DFT results

Calculations on CsRbLi2Mo2O8 (space group P3) with r²SCAN yield an energy of mixing from RbLiMoO4 and CsLiMoO4 in the P63 structure of 1.633 meV/atom.